Calculated properties

1. gaseous SiF2(OEt)⁺, singlet, cation of: ethoxodifluorosilicon: ωB97X-D3(BJ) Si-F distance (center to ligand) 1.538 Å, Si-O distance 1.530 Å, F-Si-F angle 114 degrees, smallest F-Si-O angle 120 degrees, largest F-Si-O angle 126 degrees
2. adsorbate-free Si(001)-(2x1), band of the Si-P stretch of PH2 bonded to Si (mixed with the motion of the slab's own bonds; one mode per cell) at the reacting site after the step PH3(g) → PH2* + H* (at the two atoms of one dimer (bare Si and bare Si)), slab model with a cell area of 2.4 nm²: DFT-PBEsol (remark: the product may have lower forms) mean length of the stretching bonds 2.273 Å
3. gaseous AlH(NHtBu), name: (tert-butylamido)hydridoaluminium: ωB97X-D3(BJ) Hirshfeld charge on the Al atom 0.32 e, Hirshfeld charge on the lone H on the central Al -0.16 e, Hirshfeld charge on the tert-butylamido ligand -0.16 e, Hirshfeld spin population on the Al atom 0.80, Hirshfeld spin population on the lone H on the central Al 0.11, Hirshfeld spin population on the tert-butylamido ligand 0.09
4. gas-phase reaction Sb(OH)2 → Sb(OH) + OH: PBE0-D3(BJ) (remark: not checked against measurements) bond dissociation enthalpy at 298 K 325.3 kJ/mol, reaction entropy at 298 K and 1 bar 127 J/(mol K)
5. gaseous InH3(NH3), name: amminetrihydridoindium: binary-encounter-Bethe (BEB) theory on Hartree-Fock orbitals with an ωB97M-V threshold (remark: not checked against measurements) total electron-impact ionization cross section at 10 eV 0.116 Å², total electron-impact ionization cross section at 12 eV 0.909 Å², total electron-impact ionization cross section at 15 eV 2.13 Å², total electron-impact ionization cross section at 20 eV 3.89 Å², total electron-impact ionization cross section at 30 eV 6.30 Å², total electron-impact ionization cross section at 50 eV 8.27 Å²
6. ALD surface step N₂H₄* + F* → NH₂NH* + HF* on Mo(110) with 7.1 nm⁻² of preadsorbed F, periodic surface cell of 1.12 square nanometres: harmonic transition-state theory on RPBE//rev-vdW-DF2 (remark: the layer rearranges into a higher form than its reference, and a lower one may exist) log10 of the forward rate constant in s⁻¹ (200 °C, per site at unit coverages) 4.7, log10 of the forward rate constant in s⁻¹ (300 °C, per site at unit coverages) 6.1, log10 of the forward rate constant in s⁻¹ (400 °C, per site at unit coverages) 7.1
7. multilayer WS₂ (layers: 7, stacking: AbA BcB CaC AbA BcB CaC AbA), anion positions in capital letters, lowest atomic plane first: rev-vdW-DF2 with spin-orbit coupling (remark: not checked against measurements) valence band maximum relative to the vacuum above (at Γ) -5.447 eV, share of the valence band maximum on layer 1 from the bottom 0.00 %, share of the valence band maximum on layer 2 from the bottom 0.00 %, share of the valence band maximum on layer 3 from the bottom 2 %, share of the valence band maximum on layer 4 from the bottom 9 %, share of the valence band maximum on layer 5 from the bottom 29 %
8. SiO2 on Si(001), O atom (bonded to 2 Si at 1.61 to 1.62 Å with an angle of 145°; 5.3 Å into the amorphous SiO2 from the interface) in a stack: PBEsol ΔSCF on HSE06 geometries (remark: atoms' shifts narrowly missed their lab check; one small model of the interface) core-level O 1s binding-energy shift (relative to the mean line inside the amorphous SiO2) 0.05 eV, initial-state part of the O 1s shift (relative to the mean line inside the amorphous SiO2) 0.06 eV, final-state (screening) part of the O 1s shift (relative to the mean line inside the amorphous SiO2) -0.01 eV
9. monoclinic hafnium oxide, defect pair of an oxygen-site vacancy and hafnium-site titanium, charge +1, spin 1/2, on the O site with 3 Hf at a mean 2.08 Å, about C1 symmetry, nucleus: O with 1 Ti at 2.02 Å and 3 Hf at 2.14 to 2.23 Å, 2.02 Å from the atom with the most spin: hybrid DFT (HSE06) isotropic ¹⁷O hyperfine coupling a -0.83 MHz, axial ¹⁷O hyperfine coupling b (A∥ = a + 2b) -2.89 MHz, quadrupole coupling eQVzz/h of ¹⁷O -0.71 MHz, field-gradient asymmetry η 0.61, net spin on the atom (in its Voronoi cell) 0.017 electrons, net p spin on the atom (in its PAW sphere) 0.004 electrons
10. CH₂NH₂* on Si-terminated NbSi₂(101̄2): optB88-vdW//rev-vdW-DF2 (remark: the same calculation in rev-vdW-DF2 missed its lab check) formation energy (against CH4(g), NH3(g) and H2(g)) 0.10 eV
11. HCl + GeCl₃(OGeH₃) reaction yielding GeCl₄ + GeH₃(OH) in water, un-ionized molecules at 1 M in pure water, without explicit solvation: ωB97M-V/SMD//B3LYP-D4 (remark: checked against only a few measurements) Gibbs energy of reaction at 25 °C -12.1 kJ/mol, electronic energy of reaction -12.4 kJ/mol
12. clean (0001) facet of Ru, reaction Hf(NMe2)4 → C8H23HfN4* + H* (by C-H scission; Hf(NMe2)4 = tetrakis(dimethylamido)hafnium) at a full inhibitor layer of ethanethiol (bound by EtSH → C2H5S* + ½ H2; 6.3 per nm²), less one molecule per cell,, surface cell area 1.57 nm², p = 10 Pa: transition-state theory on optB88-vdW//r2SCAN+rVV10 (remark: not checked against measurements; a product has no bond to the surface, and might desorb; assumes that the H is carried off; with estimated vibrations) log10 of the net rate per site in s⁻¹, ignoring competing reactions (150 °C) -17.7, log10 of the net rate per site in s⁻¹, ignoring competing reactions (250 °C) -15.6, log10 of the net rate per site in s⁻¹, ignoring competing reactions (350 °C) -14.2